formula, case, method, remark, d_W-H [Å], lower end of the W–W bond-length range [Å], max. W-W bond distance [Å]
bare W(110) surface, "surface W atom (bonded to H and 10 W; level with the adsorbate-free surface's top heavy atom; one of 3 alike) beside reacted SiH2 (split into Si (on W) and 2 × H (on W)), coverage 0.88 per nm²", r²SCAN+rVV10, other products may be lower, 1.89, 2.68, 3.17